First-principles data

At the r2SCAN level, Au11AgCu10Pd2 (P4mm) shows a formation energy of -0.06 eV atom⁻¹. At the r2SCAN level, the (211) surface of DyPaO4 (I41/a) (remark: 4f levels left out) shows an E_vac − E_VBM of 5.96 eV. According to r2SCAN, LiSr4GdAg6As6O24 (P-1) has a theoretical density of 5.42 g/cm3, a decomposition energy (negative if stable) of 60 meV/atom and an E_coh per atom of 4.52 eV atom⁻¹. According to r2SCAN+rVV10, Hf4Se7S (P3m1) has a compression modulus of 35 GPa. According to r2SCAN, a (100)-oriented AlOs2Re2V3 surface (I4/mmm) has a work function of 4.94 eV. According to r2SCAN+rVV10, against HSE06's band edges, the hydrogen interstitial (H_{i}) in SnSe (Cmcm) has a distance of the deepest charge transition level from the closer band edge of 0.10 eV, a position of the defect's donor level below E_CBM of 0.10 eV and an E_f(H_i⁺, E_F = E_VBM) of 1.42 eV. According to r2SCAN+rVV10, Cs2NaAlAs2 (Ibam) has a calculated bandgap energy of 1.75 eV. According to r2SCAN+rVV10, Au2La8CsGe2As5Te2 (R-3m) has a theoretical density of 6.67 g/cm3, a decomposition energy (negative if stable) of 16 meV/atom, an E_coh per atom of 5.08 eV atom⁻¹ and a D(E_F) of 0.17 per eV per atom. According to r2SCAN, a (111)-oriented TaO surface (Pm-3m) has a work function of 4.45 eV. At the r2SCAN level, a (001)-oriented GaIn3Ni8N2 surface (P2_1/m) (ISPIN = 1) shows a surface energy per unit area of 1.04 J m⁻². At the r2SCAN level, Sn2Sc (P6_222) shows a theoretical density of 6.66 g/cm3, a decomposition energy (negative if stable) of 74 meV/atom, an E_coh per atom of 3.92 eV atom⁻¹ and a D(E_F) of 0.63 per eV per atom. At the PBEsol, at the excited state's structure level, SrSiN2 (P2_1/c) shows an E_CBM − E(Ce³⁺ 5d) of 1.11 eV. According to r2SCAN, Ba3Si2O7 (C2/c) has a net spin moment of 0.00 μB/atom. At the r2SCAN level, BeCd2O3 (Cmc2_1) shows a calculated bandgap energy of 1.19 eV. At the r2SCAN level, L12 CuNi3 shows a rigidity modulus of 88 GPa and a Young's modulus (Y) of 231 GPa. At the r2SCAN+rVV10 level, In2Ba4Te2S5 (P4/mbm) shows a theoretical density of 5.13 g/cm3, a decomposition energy (negative if stable) of -26 meV/atom and an E_coh per atom of 4.46 eV atom⁻¹. At the HSE06 level, Zn3Hg8MgS12 (Fmm2) shows a calculated bandgap energy of 1.21 eV. At the r2SCAN+rVV10 level, Cd7Hg3F20 (C2/m) shows an average volume per atom of 13.2 Å³ per atom. At the r2SCAN level, Lu2O2S (P-3m1) shows a formation energy of -3.46 eV atom⁻¹. According to r2SCAN+rVV10, Zn2Ir4NaKGe4 (Pmma) has a compression modulus of 56 GPa. According to r2SCAN+U, K2VO(P2O7) (P212121) (remark: the magnetic order is undecided) has a maximum magnetic moment on an individual atom of 0.71 μ_B, a magnetisation μ_0M of 0.06 T and an energy of the lowest non-ferromagnetic order relative to the ferromagnetic state of 0.0 meV per magnetic atom. According to r2SCAN, Al2MgNa4GeO8 (Pc) has a rigidity modulus of 38 GPa and a Young's modulus (Y) of 98 GPa. According to r2SCAN, the (001) surface of Cs3La8Ge7Se9 (Cm) has a surface energy per unit area of 0.27 J m⁻². At the r2SCAN level, HfPb5Si4O15 (P1) shows a rigidity modulus of 22 GPa and a Young's modulus (Y) of 56 GPa.